HISS gives W_Hf in monoclinic HfO2 in P2_1/c, No. 14 (net spin 2 μB at charge 0 and 3 μB at charge -1) (remark: a lower electronic state was found; the host also self-traps holes; such values missed their lab check) a vertical emission energy if radiative (hole capture at charge -1) of 4.02 eV.